Crystal	Case	Functional	Remark	Result
silanol-terminated SiO2 (α-cristobalite, (101) face) with 4.9 single ≡Si–OH sites per nm²	Ga atom (in Cl3GaHHfO2; bonded to 2 O, and to 2 O of the surface) of the adsorbed product of the step Ga-O-H* + HfCl4 → Ga-O-HfCl3* + HCl (earlier: GaMe3 binds at O-H and loses Me as CH4, then H2O replaces the grafted group's Me with OH, releasing CH4 (twice)), surface coverage 0.61 nm⁻²	r2SCAN+rVV10	the product may have lower forms	bond length d(Ga-O) 1.79 angstrom; minimum Ga–O bond distance to the substrate 1.78 angstrom; length of the longest bond from gallium to surface oxygen 2.08 angstrom; height above the topmost non-hydrogen atom of the adsorbate-free surface 0.8 angstrom
ZnO(0001) (wurtzite, hydroxylated, 5.6 bridging OH/nm²)	Ga atom (in C2H6GaO; bonded to O and C, and to 2 O of the surface) of the adsorbed product of the step O-GaEt2* + H2O → O-GaEt(OH)* + C2H6 (earlier: GaEt3 binds at O-H and loses Et as C2H6), surface coverage 0.92 nm⁻²	r2SCAN+rVV10	the slab has an unscreened polarization field; the product may have lower forms	bond length d(Ga-O) 1.91 angstrom; bond length d(Ga-C) 1.96 angstrom; minimum Ga–O bond distance to the substrate 1.81 angstrom; length of the longest bond from gallium to surface oxygen 1.95 angstrom; height above the topmost non-hydrogen atom of the adsorbate-free surface 1.3 angstrom